Within SevenNet-l3i5 (machine-learned potential), Cs2VBr4I2 in I4/mmm is found to have a C44 of 3.38 GPa, a Voigt-Reuss-Hill Poisson ratio ν_VRH of 0.309, an isotropic aggregate VP of 1.601 km/s, an aggregate shear-wave velocity VS of 0.842 km/s and a θD from elastic constants of 82.25 K.
Within PBEsol, Ag5Pt2 in I4/mmm, no. 139 is found to have a DOS near EF (about ±0.2 eV) of 0.618 states/eV per atom, a VRH shear modulus G of 47.25 GPa, an E_VRH of 128.6 GPa, a C11 of 248.6 GPa, a C12 of 90.37 GPa and a C13 of 131.2 GPa.
Within r2SCAN, BaPbTi2O6 in Pmm2, no. 25 (remark: doubtful) is found to have a direction-averaged hole mass mh (harmonic mean) of 0.934 m_e.
Zr6Pb2O in P-3m1, no. 164 was studied in PET-MAD-S 1.6 (machine-learned potential), where its C44 equals 30.76 GPa, its Voigt-Reuss-Hill Poisson ratio ν_VRH equals 0.362, its isotropic aggregate VP equals 4.162 km/s, its aggregate shear-wave velocity VS equals 1.937 km/s and its θD from elastic constants equals 237.2 K.